At the r²SCAN+U level, Ca2CoWO6 (space group P21/c) shows a root-mean-square displacement of Ca along one axis at 298 K of 0.084 Å, a root-mean-square displacement of Co along one axis at 298 K of 0.068 Å, a root-mean-square displacement of W along one axis at 298 K of 0.057 Å and a root-mean-square displacement of O along one axis at 298 K of 0.082 Å.
At the r²SCAN+U level, BaCaMn$_2$O$_5$ (space group P4/mmm, #123) (temperature: 600 K) shows an ω at 50% κ$_{ph}$ accumulation (100 nm grains) of 144 cm⁻¹ and an ω at 90% κ$_{ph}$ accumulation (100 nm grains) of 318 cm⁻¹.
According to r²SCAN+rVV10, AgInSnSe$_4$ (space group Imma, #74) (remark: may be too low, without LO-TO splitting) has a maximum phonon frequency of 232 cm⁻¹.
According to r²SCAN and HSE06, T-gadolinium orthotantalate has a static dielectric constant ε$_0$ of 17.8.
At the r²SCAN+rVV10 level, Ba$_2$ThS$_6$ (space group P4$_2$/nmc, #137) shows an average self-force constant of Ba of 62 N/m, an average self-force constant of Th of 211 N/m and an average self-force constant of S of 113 N/m.
At the r²SCAN+rVV10 level, Bi$_8$Te$_9$ (space group R-3m, #166) shows a mean phonon frequency of 81 cm⁻¹, a Debye characteristic temperature from the first moment of the phonon spectrum of 154 K, a widest phononic band gap of 0 cm⁻¹, a zero-point energy (ZPE) of 15.0 meV per atom and a c$_v$ at 298 K of 0.148 J/(g K).
According to r2SCAN, Zn$_2$SnSiN$_4$ (space group Pmn2$_1$, #31) (remark: without LO-TO splitting) has a highest phonon wavenumber at q = 0 (without LO–TO splitting) of 832 cm⁻¹.
At the r²SCAN+rVV10 and r²SCAN level, MgHg$_2$Se$_2$S (space group Cmc2$_1$, #36) (remark: signs depend on the cell's orientation) shows a piezo coefficient d15 of -24.6 pC/N, a piezo coefficient d24 of -21.7 pC/N, a piezo coefficient d31 of -5.2 pC/N, a piezo coefficient d32 of -3.7 pC/N and a piezo coefficient d33 of 8.2 pC/N.